* gaseous PtI, name: platinum monoiodide: B2GP-PLYP-D3(BJ)//ωB97X-D3(BJ) (remark: not checked against measurements; includes a large, rough spin-orbit shift; probably a little low, as the bonds to iodine come out too short) vertical electron affinity 2.35 eV, anion vertical detachment energy 2.38 eV
* gas-phase dissociation acnac⁻ → CH3C(O)CHC(CH3)N + CH3⁻, parent molecule: the neutral radical of the 4-methylamino-3-penten-2-onato ligand: ωB97M-V//ωB97X-D3(BJ) (remark: not checked against measurements) dissociation energy at 0 K 5.28 eV
* α-quartz silica, point defect Fᵢ, charge 0, spin 1/2, about C1 symmetry, nucleus: Si with 1 F at 1.62 Å and 4 O at 1.62 to 2.04 Å, 2.04 Å from the atom with the most spin: PBEsol on HSE06 geometries net spin on the atom (in its Voronoi cell) -0.008 electrons
* amorphous HfO2 with 6.7 OH per nm², surface Hf atom (bonded to 6 O, and to Cl of the adsorbate; 3.1 Å below the adsorbate-free surface's top heavy atom) beside the adsorbed product of the step O-H* + HfCl4 → O-HfCl3* + HCl, coverage 0.84 per nm²: PBEsol ΔSCF on r²SCAN+rVV10 geometries (remark: its lab check passed, but had no case like this; one small patch, and a learned potential made the glass; its calibration, in a metal, may not carry over; the product may have lower forms; less sure for a transition metal in a compound) core-level Hf 4f7/2 binding energy (from the vacuum level of the adsorbate-free surface, calibrated to one measured line) 20.67 eV
* first transition state in the aqueous cleavage of the Ge-F bond of Ge(OH)3-F by acid hydrolysis with H3O⁺, 3 further explicit waters, etchant at 1 mol/L, associative path; at this point: Ge-O forms: ωB97M-V/SMD//B3LYP-D4 Ge-F Wiberg bond order (bond to the leaving group) 0.63, intrinsic atomic orbital charge on the central Ge 1.85 e, intrinsic atomic orbital charge on the leaving F -0.58 e, Ge-O Wiberg bond order (forming bond) 0.08
* step c-[CH₂CH₂CH₂CHCHCH](ad) → chd(ad) + H(ad) on the (10-11) facet of Ru, chd: 1,3-cyclohexadiene: rev-vdW-DF2 (remark: not checked against measurements) reaction energy (each species adsorbed separately) -0.50 eV
* isolated slab with 6 metal-atom layers built from bulk P21/c HfO₂ in the (-111) orientation, La-doped in the top cation layer, 2 La on Hf sites and 1 oxygen vacancy per 44 Å², unpassivated: r²SCAN+rVV10 (remark: not checked against measurements; the k-mesh can miss a band edge) ionisation energy (face near the dopants) 5.17 eV, ionisation energy (far face) 6.84 eV, electron affinity (face near the dopants) 1.31 eV, electron affinity (far face) 2.98 eV, calculated band gap (counting any surface states) 3.86 eV
* second intermediate in the aqueous cleavage of the Ge-O bond of GeCl2(OH)-OGeH3 (a cluster model of GeO2) by F⁻, 3 further explicit waters, etchant at 1 mol/L, associative path; at this point: adduct: B3LYP-D4/C-PCM Ge-O distance (bond to the leaving group) 1.835 Å, Ge-F distance (new bond) 1.845 Å, angle between the new bond and the bond to the leaving group 91 degrees
* gaseous C4HF6 (SMILES FC1(F)[CH]C(F)(F)C1(F)F): ωB97M-V//ωB97X-D3(BJ) (remark: not checked against measurements) adiabatic ionization energy (the cation is rearranged) 8.39 eV
* BHCl₂* dissociation to BHCl* + Cl* at the (111) surface of copper: harmonic transition-state theory on r²SCAN+rVV10//rev-vdW-DF2 (remark: the same calculation in rev-vdW-DF2 missed its lab check on barriers) log10 of the forward rate constant in s⁻¹ (200 °C) 10.9, log10 of the forward rate constant in s⁻¹ (300 °C) 11.3, log10 of the forward rate constant in s⁻¹ (400 °C) 11.5, log10 of the backward rate constant in s⁻¹ (300 °C, per site at unit coverages) 8.9, log10 of the reaction probability per collision from the gas (300 °C) 0.0
* Si(100)-2×1 passivated with one OH/H pair per dimer, OH aligned along one side of the row, after OH-to-Cl exchange at 3.4 nm⁻², recoil ejection of SiCl from the surface, whole SiCl group kicked along the outward surface normal, 3 Si–Si bonds to the surface, group's Si atom 1.95 Å below the topmost atom, 1.18 nm² cell, 0 K: RPBE on r²SCAN geometries (remark: the same calculation in r2SCAN missed its lab check on differences between elements' cohesive energies) frozen-atom removal energy (to take neutral SiCl far away with every atom frozen) 5.49 eV
* dysprosium-doped wurtzite GaN (16.7% of cation sites), no applied stress, one quasirandom Ga₄₀Dy₈N₄₈ supercell, single-domain homogeneous reversal by way of the h-BN-type structure: r²SCAN+rVV10 (remark: this method missed its lab check; real films switch at far lower fields) intrinsic coercive field from the path's steepest slope (forward) 31.2 MV/cm, intrinsic coercive field from the path's steepest slope (backward) 31.0 MV/cm
* amorphous InGaZnO4 (cooled at 3 K/ps), Zn atom (bonded to 4 O; 3.48 Å from the defect) at an O vacancy holding two H (charge 0; as two H on metals; the missing O was bonded to 2 In and 1 Ga; nearest metals Ga at 1.9 Å, In at 2.0 Å, In at 2.5 Å, Zn at 3.1 Å and Ga at 3.4 Å): LAK on r²SCAN geometries (remark: such values missed their lab check; a learned potential made the glass; the sign means little, as η is near 1) quadrupole coupling C_Q of ⁶⁷Zn -21.2 MHz
* Ca2MgPd2 in Immm, r2SCAN structure, axes a < b < c: LAK + Boltzmann transport with a constant relaxation time (remark: the same calculation in r2SCAN missed its lab check on Hall coefficients for a constant mean free path; the mean Hall coefficient's sign depends on the scattering that is assumed) ordinary weak-field Hall coefficient at 295 K (negative if electron-like) (field along a) -0.031 ×10⁻¹⁰ m³/C, ordinary weak-field Hall coefficient at 295 K (negative if electron-like) (field along b) -0.890 ×10⁻¹⁰ m³/C, ordinary weak-field Hall coefficient at 295 K (negative if electron-like) (field along c) 0.078 ×10⁻¹⁰ m³/C, ordinary weak-field Hall coefficient at 295 K (negative if electron-like) (averaged over directions) -0.281 ×10⁻¹⁰ m³/C
* CuAu-I GaAlAs₂, point defect Sc_Al, alloy with ordered site occupancies, growth conditions best suited to forming the defect, μ_Sc − μ_Sc(elemental) = -2.29 eV, μ_Al − μ_Al(elemental) = -0.34 eV: r²SCAN with HSE06 band edges (remark: not checked against measurements) formation energy with Fermi level at valence band top (charge 0) 1.58 eV, formation energy with Fermi level in mid gap 1.58 eV
* H-containing amorphous SiOCN (11 at.% H, simulated as Si₄₀O₄₀N₁₈C₁₀H₁₄), reaction Si-N + H2O → Si-OH + H-N of one molecule with one Si-N bond, one site chosen for a low-lying product: 1.75 Å bond, attacked Si with 2 O and 2 N neighbors, leaving N with 3 Si neighbors, angles to the bond 125° and 126°: r²SCAN on r²SCAN+rVV10 geometries (remark: not checked against measurements; the glass is a bond-switching model) energy of the molecule beside the bond before it reacts (relative to the free gas and the empty glass) -0.50 eV
* amorphous Ga2O3, O atom (bonded to 3 Ga; 2.75 Å from the defect) at an O vacancy (charge 0; the missing O was bonded to 4 Ga; nearest metals Ga at 1.5 Å, Ga at 1.8 Å, Ga at 2.3 Å, Ga at 2.3 Å and Ga at 3.4 Å): r²SCAN (remark: not checked against measurements; a learned potential made the glass; with the core hole its sign may differ) initial-state O 1s binding-energy shift (relative to its element's mean in the defect-free film) 0.04 eV, initial-state O 1s binding-energy shift (relative to the same atom without the defect) 0.11 eV
* gas-phase dissociation SiMe2(NCO)⁺ → SiMe(NCO) + CH3⁺: ωB97M-V//ωB97X-D3(BJ) (remark: not checked against measurements) dissociation energy at 0 K 5.67 eV
* H interstitial close to the Si(001)/SiO₂ interface, 7.1 Å into the Si from interface 1, bonded to 2 Si at charge +1, bonded to 1 Si at charge -1: HSE06 (remark: one site in one model; its depth differs with its charge; this method missed its lab check) transition level above valence band of Si (+1/-1) 0.80 eV, transition level below conduction band of Si (+1/-1) 0.33 eV, transition level above valence band of amorphous SiO2 (+1/-1) 4.41 eV, transition level below conduction band of amorphous SiO2 (+1/-1) 3.06 eV
* gaseous CoCp(C2H4)(CO): ωB97M-V//PBE0-D3(BJ) ground-state spin multiplicity 1
* clean W(110) surface, reaction Mo(NMe2)4 → Mo(NMe2)3* + NMe2* (Mo(NMe2)4 = tetrakis(dimethylamido)molybdenum) at a full inhibitor layer of aniline (bound by aniline → C6H6N* + ½ H2; 2.0 per nm²), less one molecule per cell,, slab cell with a surface area of 1.48 nm²: r²SCAN+rVV10 reacting Mo-N distance at the transition state 2.80 Å, reacting Mo-W distance at the transition state 2.53 Å, reacting N-W distance at the transition state 2.15 Å
* GaAs(100)-(2×2), ending in As dimers with one H each, surface As atom (bonded to H, As and 2 Ga; 0.4 Å below the surface's top heavy atom; one of 4 alike): r²SCAN on r²SCAN+rVV10 geometries Bader charge of As (ground state) -0.09 e, Bader charge of As (with the core hole, counting its charge) -0.27 e
* GeH₄ + SiH₄ → GeH₃SiH₃ + H₂ (silylation, gas phase): ωB97X-D3(BJ) reaction entropy at 298 K and 1 bar -0.1 J/(mol K), zero-point contribution to the reaction enthalpy -8.6 kJ/mol
* O-loss channel forming V(OH)⁻ in DEA to gaseous VO(OH): B2GP-PLYP-D3(BJ)//ωB97X-D3(BJ) (remark: not checked against measurements) thermochemical threshold energy at 0 K 5.94 eV
* β-Si3N4(0001) with 6.0 F and 6.0 NH per nm², band of the Si-F stretch of F bonded to Si (mixed with the motion of the slab's own bonds; 9 modes per cell), A_cell = 1.5 nm²: r²SCAN+rVV10 mean length of the stretching bonds 1.596 Å, Cartesian force constant between the bond's two atoms (along the bond) 28.2 eV/Å², share of the named motion in the band 75 %
* polar orthorhombic (Pca21) Hf₀.₅Zr₀.₅O₂ with Sn on 6.25% of the cation sites, (001) film with εxx = εyy = +2% in the film plane, one quasirandom Hf₁₅Zr₁₅Sn₂O₆₄ supercell, monodomain, index 1 for the long axis, index 3 for the polarization direction relative to fluorite: r²SCAN+rVV10 (remark: not checked against measurements) elastic constant C11 209 GPa, elastic constant C22 364 GPa, elastic constant C33 348 GPa, elastic constant C23 104 GPa, elastic constant C13 48 GPa, elastic constant C12 58 GPa
* wurtzite aluminum nitride, point defect As_Al, charge -1, spin 1/2, about Cs symmetry, nucleus: Al with 4 N at 1.82 to 1.91 Å, 3.43 Å from the atom with the most spin: r²SCAN on HSE06 geometries (remark: this charge is never the stable one; the isotropic part lacks core polarization) isotropic ²⁷Al hyperfine coupling a -6.36 MHz, axial ²⁷Al hyperfine coupling b (A∥ = a + 2b) 1.13 MHz
* amorphous TiO₂ with 4.1×10¹⁴ OH/cm², reaction [C5H7O2]* + MoO2Cl2 → Cl* + [C5H7O2]MoO2Cl* at a full inhibitor layer of acetylacetone (enol) (bound by Hacac + OH* → C5H7O2* + H2O; 2.0 per nm²), less one molecule per cell,, slab cell with a surface area of 1.46 nm²: r²SCAN+rVV10 (remark: one patch of a glass that a learned potential made) Bader charge of the reacting Ti atom at the transition state 2.29 e, Bader charge of the reacting O atom at the transition state -1.22 e, Bader charge of the reacting Mo atom at the transition state 2.64 e, Bader charge of the reacting Cl atom at the transition state -0.65 e
* NbCl₅/(2×2)-O/Ir(111) with a quarter monolayer of fcc-site O, coverage 0.98 per nm², reacted: split into NbCl4 (on Ir and O) and Cl (on Ir), 1 Nb-Cl bond opened: r²SCAN+rVV10 (remark: not checked against measurements; other products may be lower) reactive adsorption energy from the gas (negative if exothermic) -3.50 eV
* clean NiSi(010) (Pnma setting, b the shortest axis), C atom (bonded to H and 2 C, and to Si of the surface; one of 3 alike) of intact adsorbed aniline, at a coverage of 0.89/nm²: r²SCAN ΔSCF on r²SCAN+rVV10 geometries (remark: its lab check passed, but had no case like this; the thin slab distorts; the surface is metastable, as it has a lower form) core-level C 1s binding energy (from the Fermi level, calibrated to one measured line) 284.81 eV
* SnClI₂⁺ + Cl + 2e⁻ channel in electron ionization of gaseous SnCl₂I₂: B2GP-PLYP-D3(BJ)//ωB97X-D3(BJ) (remark: not checked against measurements) thermochemical threshold energy at 0 K 11.29 eV
* amorphous In-Ga-Zn-O (In:Ga:Zn = 2:1:1), In atom (bonded to 5 O; 2.66 Å from the defect) at interstitial H (charge -1; as a hydroxyl; nearest metals In at 2.5 Å, In at 2.7 Å, Zn at 2.7 Å, In at 2.8 Å and Ga at 3.0 Å): LAK on r²SCAN geometries (remark: such values missed their lab check, which had only other elements; a learned potential made the glass; metals trap two of the electrons, and in HSE06 such forms are almost never as stable as charge +1; includes a lasting rearrangement of the glass; the sign means little, as η is near 1) quadrupole coupling C_Q of ¹¹⁵In 186 MHz